the Al(CH3)2Cl···SiHCl reactant complex on the gas-phase insertion pathway to Al(SiHClCH3)(CH3)Cl (singlet) was studied in ωB97X-D3(BJ), where its scissile Al–C bond distance equals 1.94 Å, its Al–C Mayer BO (bond cleaved in the reaction) equals 1.12, its separation of the aluminum and silicon atoms between which the reaction forms a bond equals 3.20 Å, its Mayer bond order for the aluminum–silicon bond established in the course of the reaction equals 0.04, its separation of the silicon and carbon atoms between which the reaction forms a bond equals 4.08 Å and its Mayer bond order for the silicon–carbon bond established in the course of the reaction equals 0.00.
Within ωB97X-D3(BJ), the prereaction complex for gas-phase formation of Al(CH3S)(CH3)Cl and CH4 from Al(CH3)2Cl and CH3SH by protonolysis (singlet) is found to have a scissile Al–C bond distance of 1.95 Å, an Al–C Mayer BO (bond cleaved in the reaction) of 1.08, a scissile H–S bond distance of 1.34 Å, a H–S Mayer BO (bond cleaved in the reaction) of 0.95, a separation of the aluminum and sulfur atoms between which the reaction forms a bond of 2.48 Å and a Mayer bond order for the aluminum–sulfur bond established in the course of the reaction of 0.47.